{"formula": "Pt4GaSn", "sg": "P4/mmm", "xc": "r2SCAN", "formation energy [eV per atom]": -0.46}
{"formula": "Ti2PtAl3", "sg": "R-3m", "xc": "PBEsol", "formation energy [eV per atom]": -0.66}
{"formula": "MgK2ZnF6", "sg": "Fm-3m", "xc": "MS-PBEl", "formation energy [eV per atom]": -2.82}
{"formula": "HfTi2V6Mn3", "sg": "Immm", "xc": "r2SCAN", "formation energy [eV per atom]": -0.03}
{"formula": "Fe6PbSi", "sg": "P4/mmm", "xc": "r2SCAN", "remark": "doubtful: it relaxed to a cell whose proportions differ from the given one's by over 8%", "formation energy [eV per atom]": 0.12}
{"formula": "Hf2RuTiO8", "sg": "Cmmm", "xc": "r2SCAN", "formation energy [eV per atom]": -3.02}
{"formula": "Ca3BiBrCl2", "sg": "P4/mmm", "xc": "PET-OMAD-S (machine-learned potential)", "formation energy [eV per atom]": -1.78}
{"formula": "BaMgIn2", "sg": "Fm-3m", "xc": "SOGGA11", "formation energy [eV per atom]": -0.26}
{"formula": "Zr3CuAl3Ge2", "sg": "P-62m", "xc": "r2SCAN+SOC", "remark": "doubtful: it includes the strain energy of another functional's geometry", "formation energy [eV per atom]": -0.65}
{"formula": "AlB2-type BaGa2", "sg": "P6/mmm", "xc": "vdW-DF3-opt2", "remark": "doubtful: it includes the strain energy of another functional's geometry", "formation energy [eV per atom]": -0.51}
{"formula": "Ti3Ru4Al", "sg": "R-3m", "xc": "HSE06", "remark": "doubtful: it includes the strain energy of another functional's geometry", "formation energy [eV per atom]": -1.03}
{"formula": "Cs3RbAg2P2", "sg": "Pm", "xc": "r2SCAN+D4+SOC", "formation energy [eV per atom]": -0.39}